| Compound | Space group | Theory | Remark | Hole mass (harmonic mean over directions) [m_e] |
|---|---|---|---|---|
| C7H4BrNSe | P2_1 | MS1 | doubtful | 6.105 |